{"formula": "AsIn4P3", "sg": "P-43m, #215", "case": "Si(i), atomically ordered alloy", "xc": "DD-RSH-CAM", "remark": "this charge state isn't settled", "distance from the Si atom to its nearest neighbour, P (charge +2) [Å]": 2.45}